GaCoNd₂O₆ (R3̄) (nonmagnetic calculation) was studied in r²SCAN+U, where its elastic shear modulus equals 92 GPa and its E equals 240 GPa. In the lab, SnAg3 (Pmmn) shows a Young's modulus of 99 GPa (296 K). Within r²SCAN, epsilon-SnAg₃ (Pmmn) is found to have an elastic shear modulus of 26 GPa and an E of 72 GPa. Within r²SCAN, Sn₂PbCa₃ (Cmcm) is found to have an elastic shear modulus of 23 GPa and an E of 58 GPa. Within PBEsol, Sn₃AgP₄ (Pm3̄m) is found to have an elastic shear modulus of 48 GPa and an E of 122 GPa.